According to r2SCAN meta-GGA, orthorhombic CrI$_{2}$O$_{7}$ [Cmcm, orthorhombic] has a magnetic moment of 0.20 μB per atom.